First-principles data

LaCu3Al2 in P6/mmm by HSE06 → lowest optical phonon at the zone centre (negative if imaginary) 44.04 cm⁻¹